DFT results

Task: estimate the DFT-PBE result for TiCoRu₃Si₁₀ (space group R3m).
Answer: density 5.113 g/cm³, mean distance to the nearest neighbour 2.410 Å, lattice constant a 3.733 Å, lattice constant c 55.77 Å and mean distance from the Ru site to its 8 nearest neighbours 2.471 Å